Computed values

RPBE gives F at the 52.2° Σ75 (3 -4 0)/(2 -11 10) asymmetric GB in bcc Mo (lowest-energy configuration found, 5.37 solute atoms/nm²) (remark: not checked against measurements; the solute changed the boundary's structure; a lower structure may exist) a segregation energy from its most stable site in bulk Mo, mean per solute atom (negative if bound) of -3.39 eV.